Calculations on an In atom (bonded to 5 O; 3.50 Å from the defect) at an O vacancy (charge 0; the missing O was bonded to 4 Ga; nearest metals Ga at 1.3 Å, Ga at 1.6 Å, Ga at 2.3 Å, Ga at 2.3 Å and Ga at 3.4 Å) in a-InGaO (In:Ga = 1:5) with r2SCAN (remark: such values missed their lab check, which had only other elements; a learned potential made the glass) yield a ¹¹⁵In quadrupolar coupling constant C_Q of 319 MHz and an EFG tensor asymmetry of 0.18.
With LAK on r2SCAN geometries, we obtain for an In atom (bonded to 5 O at 2.07 to 2.19 Å) in In-Ga-Zn oxide (amorphous, 2:1:1 metal atomic ratio) (pristine, quenched model 5) (remark: such values missed their lab check, which had only other elements; a learned potential made the glass; the sign means little, as η is near 1) a ¹¹⁵In quadrupolar coupling constant C_Q of -202 MHz.
With LAK on r2SCAN geometries, we obtain for an In atom (bonded to 6 O; 3.57 Å from the defect) at an O vacancy (charge 0; the missing O was bonded to 2 In and 1 Ga; nearest metals Ga at 1.6 Å, In at 1.8 Å, In at 2.4 Å, Ga at 3.3 Å and Zn at 3.4 Å) in amorphous InGaZnO$_{4}$ quenched at 3 K/ps (remark: such values missed their lab check, which had only other elements; a learned potential made the glass) a ¹¹⁵In quadrupolar coupling constant C_Q of 196 MHz.
Calculations on an In atom (bonded to 5 O; to 6 O without the defect; 2.31 Å from the defect) at an O vacancy (charge 0; the missing O was bonded to 3 In; nearest metals In at 1.9 Å, In at 2.0 Å, In at 2.3 Å, In at 3.5 Å and In at 3.8 Å) in In-Ga-Zn oxide (amorphous, 10:1:1 metal atomic ratio) with LAK on r2SCAN geometries (remark: such values missed their lab check, which had only other elements; a learned potential made the glass; it may ionize in a larger cell) yield a ¹¹⁵In quadrupolar coupling constant C_Q of 163 MHz.
With LAK on r2SCAN geometries, we obtain for an In atom (bonded to 5 O; to 6 O without the defect; 3.28 Å from the defect) at an O vacancy (charge +2; the missing O was bonded to 2 In and 2 Zn; nearest metals Zn at 1.7 Å, In at 2.6 Å, Ga at 3.0 Å, Zn at 3.1 Å and Zn at 3.2 Å) in In-Ga-Zn oxide (amorphous, 1:1:2 metal atomic ratio) (remark: such values missed their lab check, which had only other elements; a learned potential made the glass; includes a lasting rearrangement of the glass) a ¹¹⁵In quadrupolar coupling constant C_Q of 190 MHz.
Calculations on an In atom (neighbours O at 2.04, 2.08, 2.19, 2.19 and 2.33 Å; nearest metal In at 3.17 Å; 2.91 Å from the defect) at interstitial H (charge +1; as a hydroxyl; nearest metals In at 2.6 Å, In at 2.8 Å, In at 2.9 Å, In at 3.2 Å and In at 3.3 Å) in non-crystalline In$_{2}$O$_{3}$ with r2SCAN (remark: such values missed their lab check, which had only other elements; a learned potential made the glass; the sign means little, as η is near 1) yield a ¹¹⁵In quadrupolar coupling constant C_Q of -233 MHz and an EFG tensor asymmetry of 0.98.
With HSE06 on r2SCAN geometries, we obtain for an In atom (with a share of the trapped electrons; neighbours O at 2.15, 2.17, 2.18, 2.22 and 2.29 Å; nearest metal In at 2.94 Å; 1.89 Å from the defect) at an O vacancy holding one H (charge -1; as H on metal; the missing O was bonded to 2 In and 2 Zn; nearest metals In at 1.6 Å, In at 1.9 Å, In at 2.5 Å, Zn at 2.5 Å and Zn at 2.8 Å) in In-Ga-Zn oxide (amorphous, 5:1:6 metal atomic ratio) (remark: such values missed their lab check, which had only other elements; a learned potential made the glass; it may ionize in a larger cell; metals trap two of the electrons, and in HSE06 such forms are almost never as stable as charge +1; includes a lasting rearrangement of the glass) a ¹¹⁵In quadrupolar coupling constant C_Q of 94 MHz and an EFG tensor asymmetry of 0.66.
Calculations on an In atom (bonded to 5 O; to 6 O without the defect; 2.06 Å from the defect) at an O vacancy (charge +2; the missing O was bonded to 1 In, 2 Ga and 1 Zn; nearest metals Zn at 2.0 Å, In at 2.1 Å, Ga at 2.2 Å, Ga at 2.3 Å and In at 3.7 Å) in In-Ga-Zn oxide (amorphous, 3:1:2 metal atomic ratio) with r2SCAN (remark: such values missed their lab check, which had only other elements; a learned potential made the glass; includes a lasting rearrangement of the glass) yield a ¹¹⁵In quadrupolar coupling constant C_Q of -329 MHz and an EFG tensor asymmetry of 0.20.
Calculations on an In atom (bonded to 5 O; 3.71 Å from the defect) at an O vacancy (charge +2; the missing O was bonded to 1 In and 2 Ga; nearest metals Ga at 1.7 Å, Ga at 1.8 Å, In at 2.1 Å, Ga at 3.0 Å and Ga at 3.2 Å) in amorphous In-Ga oxide (In:Ga = 1:1) with r2SCAN (remark: such values missed their lab check, which had only other elements; a learned potential made the glass) yield a ¹¹⁵In quadrupolar coupling constant C_Q of 272 MHz and an EFG tensor asymmetry of 0.86.
Calculations on an In atom (bonded to 5 O; 3.33 Å from the defect) at interstitial H (charge +1; as a hydroxyl; nearest metals Ga at 2.4 Å, In at 2.7 Å, In at 2.7 Å, Ga at 2.9 Å and Ga at 3.1 Å) in In-Ga-Zn oxide (amorphous, 4:1:1 metal atomic ratio) with r2SCAN (remark: such values missed their lab check, which had only other elements; a learned potential made the glass) yield a ¹¹⁵In quadrupolar coupling constant C_Q of -160 MHz and an EFG tensor asymmetry of 0.49.
With r2SCAN, we obtain for an In atom (neighbours O at 2.09, 2.18, 2.22, 2.27 and 2.43 Å; H at 1.80 Å; nearest metal In at 3.08 Å; 1.8 Å from the defect) at an O vacancy holding two H (charge +2; as one H on metal and a hydroxyl; the missing O was bonded to 3 In; nearest metals In at 2.1 Å, In at 2.5 Å, Zn at 2.8 Å, In at 2.9 Å and Zn at 3.4 Å) in In-Ga-Zn oxide (amorphous, 4:2:3 metal atomic ratio) (remark: such values missed their lab check, which had only other elements; a learned potential made the glass) a ¹¹⁵In quadrupolar coupling constant C_Q of 346 MHz and an EFG tensor asymmetry of 0.19.
Calculations on an In atom (bonded to 5 O at 2.04 to 2.18 Å) in a-InZnO (In:Zn = 5:1) (pristine, quenched model 1) with r2SCAN (remark: such values missed their lab check, which had only other elements; a learned potential made the glass) yield a ¹¹⁵In quadrupolar coupling constant C_Q of -232 MHz and an EFG tensor asymmetry of 0.83.